First-principles data

When O at a Σ17(530)[001] STGB of bcc Mo (solute concentration at the boundary of 1 atom/0.87 nm²) is calculated with DFT (PBEsol) (remark: the same calculation in r2SCAN missed its lab check), the solute trapping energy at the most stable trap site relative to an interstitial site in bulk Mo, negative if trapped is -2.23 eV.
When missing oxygen atom in a low-density amorphous InGaZnO4 network of 5.53 g/cm³ (number of atoms: 168, sample index: 7) is calculated with DFT (r2SCAN) (remark: a learned potential made the glass; not checked against measurements), the average energy across every O site after local relaxation only, relative to the most stable form found, +2 charge state is 1.69 eV and the standard deviation of the site-resolved energy over all O sites for q = +2, each only locally relaxed is 0.68 eV.
We ran r2SCAN molecular dynamics on the recoil ejection of Cl from the surface of initially bare Si(100), with buckled dimers (p(2×2)), then modified (added HCl: 3.4 per nm²) (kick along the outward normal to the Cl atom, which has 1 Cl-Si bond to the surface and is outermost, 1.18 nm² cell at 0 K, one trajectory after a recoil of 5.032 eV) and found that its rise in potential energy 10.18 fs into the simulation is 0.92 eV, its rise in potential energy 22.54 fs into the simulation is 2.10 eV, its rise in potential energy 37.94 fs into the simulation is 3.12 eV, its rise in potential energy 55.54 fs into the simulation is 3.81 eV, its rise in potential energy 79.74 fs into the simulation is 4.12 eV and its rise in potential energy 108.34 fs into the simulation is 4.20 eV.
When Al/Mo co-substituted anatase TiO2 with 2 Al and 1 Mo on the Ti sublattice per 16 f.u. (lowest-energy config. found, stress = 0, SG P-4m2, ideal anatase axes, a ≤ b) is calculated with DFT (PBEsol) (remark: the same calculation in PBEsol on the r2SCAN+rVV10 structure missed its lab check), the aa component of the electronic dielectric tensor is 6.40, the electronic dielectric constant ε_∞ along b is 6.40 and the optical permittivity ε_∞ along c is 5.98.